Ta3NbMo2 (P4/mmm), (110) surface, 9.1 Å film; HSE06; calculated VBM–CBM gap: 0.00 eV
(100)-oriented Fe4Mn3 surface (C2/m), 8.0 Å film; HISS; calculated VBM–CBM gap: 0.00 eV
Cu4Hf2Se5S (Pm); HSE06; calculated VBM–CBM gap: 1.23 eV
(010)-oriented SnSrS2 surface (P21/m), 10.4 Å film; r2SCAN; calculated VBM–CBM gap: 0.73 eV
PtSn2Se6 (C2/m), sheet, 1 layer; HSE06; calculated VBM–CBM gap: 1.76 eV
AlTlLi2S4 (C2); r2SCAN; calculated VBM–CBM gap: 2.54 eV
Cs2TeI4 (I4/mmm); HISS; calculated VBM–CBM gap: 2.80 eV
zirconium germanate (ZrGeO4) (P4/nbm); HISS; calculated VBM–CBM gap: 6.38 eV
TiLi2Cs2Te4 (P2); DD-RSH-CAM; calculated VBM–CBM gap: 2.41 eV
(010)-oriented alpha-osmium tetraphosphide surface, 14.0 Å film; HISS; calculated VBM–CBM gap: 1.32 eV; vs experiment: bulk OsP4 (r, CdP4 type, P21/c): band gap = 0.4 eV (powder, 300 to 500 K, thermal gap, twice the resistivity activation energy, resistivity vs temperature)
RbAgC2 (P4/mmm), (110) surface, 12.6 Å film; HSE06; calculated VBM–CBM gap: 3.63 eV
Pt2AgS3 (P-3m1); WC; calculated VBM–CBM gap: 0.15 eV
SnAg2S2Se (Cmc21); TM; calculated VBM–CBM gap: 0.28 eV
Ge2Si7C (Cm); HSE06; calculated VBM–CBM gap: 0.00 eV
Ag3PtMg2O6, (010) film, about 14 Å thick ({11-20} on the underlying hexagonal axes); HSE06; calculated VBM–CBM gap: 0.00 eV
PbB2O3F2 (P31m), sheet, 1 layer; LDA; calculated VBM–CBM gap: 4.20 eV
AlCuNi (Cmcm); HSE06; calculated VBM–CBM gap: 0.00 eV
(010)-oriented MnTiSb surface (Pnma), 7.6 Å film; r2SCAN+rVV10 (remark: doubtful); calculated VBM–CBM gap: 0.00 eV
Pd2Se3 (Cmcm), sheet, 3 layers; rVV10; calculated VBM–CBM gap: 0.15 eV
Hf5Pd3 (P4/mmm), (110) surface, 6.9 Å film; PBEsol; calculated VBM–CBM gap: 0.00 eV
(10-10)-oriented CrV5 surface (P63/mmc), 8.5 Å film; HSE12s; calculated VBM–CBM gap: 0.00 eV
SnSc2MgSi (Pmc21); SCAN+rVV10; calculated VBM–CBM gap: 0.00 eV
Sn3Sb2Se6 (P-31m); HSE12s; calculated VBM–CBM gap: 0.00 eV
(001)-oriented layered perovskite distrontium ruthenate surface, 6.3 Å film; HSE06; calculated VBM–CBM gap: 0.00 eV